Calculations on an O atom (bonded to 2 In and 1 Ga; 2.92 Å from the defect) at an O vacancy (charge 0; the missing O was bonded to 2 In and 1 Ga; nearest metals Ga at 1.7 Å, In at 1.9 Å, In at 2.4 Å, In at 3.0 Å and Ga at 3.1 Å) in amorphous In-Ga oxide (In:Ga = 2:1) with r²SCAN (remark: not checked against measurements; a learned potential made the glass; with the core hole its sign may differ) yield an initial-state O 1s core-level binding energy shift relative to the O average in the defect-free film of 0.23 eV and an initial-state ΔBE(O 1s) vs. the same atom without the defect of 0.19 eV.